Computed values

According to PBEsol, Ag₂PdSn intermetallic (Amm2, #38) (on the lattice of Ag2InSn) has a mean nearest-neighbour distance of 2.753 Å and an average of the 7 shortest interatomic distances from the Pd site of 2.950 Å.

At the r2SCAN level, BaCu₂Ni intermetallic (R3m, #160) (on the lattice of BaIr2Ni) shows a mean nearest-neighbour distance of 2.621 Å and an average of the 6 shortest interatomic distances from the Cu site of 2.518 Å.

At the r2SCAN level, iron chromium sulfide (FeCr₂S₄) (C2/m, #12) (-2.4% biaxial strain in the (001) plane, other dimensions held) shows a mean nearest-neighbour distance of 2.223 Å, a minimum first-shell distance around S of 2.212 Å and a d_max from S to its first coordination shell of 2.403 Å.

According to r2SCAN, O₄PRb₂Tl (Imm2, #44) (on the lattice of K2TlPO4) has a mean nearest-neighbour distance of 1.938 Å and an average of the 7 shortest interatomic distances from the Rb site of 2.884 Å.

At the r2SCAN level, zirconium oxide (ZrO₂) (Pbca, #61) (on the lattice of SnO2) shows a mean nearest-neighbour distance of 2.021 Å and an average of the 6 shortest interatomic distances from the Zr site of 2.072 Å.

At the r2SCAN level, CGe₄SiSn₂ (Fmm2, #42) (+2.4% uniaxial strain along [001], other dimensions held) shows a mean nearest-neighbour distance of 2.277 Å, a minimum first-shell distance around C of 2.078 Å and a d_max from C to its first coordination shell of 2.250 Å.

According to r2SCAN, Sr2NbO4 (I4/mmm) (on the lattice of Ba2NbO4) has a mean nearest-neighbour distance of 2.236 Å and an average of the 9 shortest interatomic distances from the Sr site of 2.840 Å.

According to HSE06, InO₄P (Cmmm, #65) (+3.6% shear strain between [010] and [100]) has a mean nearest-neighbour distance of 1.762 Å, a minimum first-shell distance around P of 1.625 Å and a d_max from P to its first coordination shell of 1.816 Å.

According to PBEsol, barium manganese antimonide (BaMn₂Sb₂) (I4/mmm, #139) (+3% uniaxial strain along [100], other dimensions held) (remark: not the ground state) has a mean nearest-neighbour distance of 2.848 Å, a minimum first-shell distance around Sb of 2.656 Å and a d_max from Sb to its first coordination shell of 2.670 Å.

At the r2SCAN level, CrFeCoPb intermetallic (F-43m, #216) (on the lattice of CrFeCoGe) shows a mean nearest-neighbour distance of 2.457 Å and an average of the 8 shortest interatomic distances from the Pb site of 2.457 Å.

At the PBEsol level, CaSn2S3 (I4/mmm) (+1.5% uniaxial strain along [100], other dimensions held) shows a mean nearest-neighbour distance of 2.826 Å, a minimum first-shell distance around Ca of 2.815 Å and a d_max from Ca to its first coordination shell of 2.878 Å.

According to r2SCAN, MoCu2Au2 (P-3m1) (on the lattice of MoPd2Au2) has a mean nearest-neighbour distance of 2.743 Å and an average of the 12 shortest interatomic distances from the Cu site of 2.777 Å.